Simulation summary

Crystal; Space group; System; Theory; Remark; Result
gaseous CF3CH2OCF2CHF2; -; name: 1,1,2,2-tetrafluoroethyl 2,2,2-trifluoroethyl ether; ωB97M-V without VV10//ωB97X-D3(BJ); -; "electric dipole moment 0.95 D; α_iso (static, electronic) 9.19 Å3"
gaseous Se(NCO)2; -; name: bis(isocyanato)selenium; ωB97M-V without VV10//ωB97X-D3(BJ); not checked against measurements; α_iso (static, electronic) 10.4 Å3
the gas-phase reaction Co(MeCp)(CO)2 + NH3 → Co(NH2)(CO)2 + MeCpH; -; -; CCSD(T)//PBE0-D3(BJ); "not checked against measurements; the saddle lies below the separated products; a large T1 diagnostic; the products need a change of spin; the barrier from the reactants' complex may be much higher"; enthalpy of activation, ΔH‡, at T = 298 K for a single step, with separated reactants as the zero of enthalpy 196.7 kJ/mol
a-InGaZnO4 obtained at a quenching rate of 270 K ps⁻¹; -; Ga atom (bonded to 4 O at 1.80 to 1.89 Å) (the lower in coupling of 2 such), defect-free, quenched sample 2; r²SCAN with semicore states; "such values missed their lab check; a learned potential made the glass"; ⁷¹Ga quadrupole coupling constant (C_Q) 17.4 MHz
β-Si3N4(0001) covered with NH2 (6.0 nm⁻²) and NH (6.0 nm⁻²); -; "band of the Si-N stretch of NH2 bonded to Si (mixed with the motion of the slab's own bonds; one mode per cell) at the reacting site after the step N-MoF5* + NH3 → N-MoF4(NH2)* + HF (earlier: MoF6 binds at N-H and loses F as HF; one surface proton had also moved), 1.5 nm² cell"; r²SCAN+rVV10; "such values missed their lab check in r2SCAN+rVV10; the product may have lower forms; less sure, as it couples to atoms that were held"; "vibrational frequency in the harmonic approximation 846 cm-1; harmonic frequency ω of the deuterated analog (D for H) 805 cm-1"
AlCl adlayer on Al-terminated RuAl(100); -; 1.07 nm² cell; r²SCAN+rVV10//rev-vdW-DF2; "not checked against measurements; lies above a mixture of thinner and denser layers in rev-vdW-DF2"; mean energy of adsorption per adsorbed species at 1.9 nm⁻² (more negative = stronger binding, zero = unbound) -2.36 eV
bare copper(111); -; "HfCl4 adsorbed on a full inhibitor layer of hexafluoroacetylacetone (enol) (bound by Hhfac → C5HO2F6* + ½ H2; 2.7 per nm²), 1.48 nm² cell"; optB88-vdW//r²SCAN+rVV10; not checked against measurements; adsorption energy of the intact molecule, negative when bound -0.51 eV
the reaction CCCHCHCHCC* → CHCHCC* + CHCC* on Mo(110); -; -; optB88-vdW//rev-vdW-DF2; not checked against measurements; reaction energy relative to isolated adsorbed species, without coadsorbate interactions -0.07 eV
wurtzite gallium(III) nitride; P63mc, No. 186; substitutional Si on the N site, net spin 1 μB at charge +2 and 2 μB at charge +1, in a metastable form at charge +2; HSE06; "one charge is never the lowest (negative U); the same atoms are lower as another defect"; "ΔQ (+2/+1) 1.73 amu^½ Å; peak atomic displacement for the +2/+1 charge-state pair 0.14 Å"
C; Fd-3m; interstitial Pt; r2SCAN; -; "Bader charge of the Pt atom in charge state +2 0.69 e; Bader charge of the Pt atom in charge state +1 0.63 e; Bader charge of the Pt atom in charge state 0 0.55 e; Bader charge of the Pt atom in charge state -1 0.61 e"
bilayer of H-WSTe (S-W-Te from the bottom) on MoSe2 in AbA AbA stacking; -; sites lettered from the bottom, anions in capitals, strained to a common lattice; optB86b-vdW; not checked against measurements; electrostatic potential step Δφ across the slab (vacuum above minus below) 1372.6 mV
the reactant complex of the gas-phase abstraction MoF5 + H → MoF4 + HF; -; triplet; PBE0-D3(BJ)//ωB97X-D3(BJ); not checked against measurements; relative enthalpy at 298 K (vs. separated reactants) 0.6 kJ/mol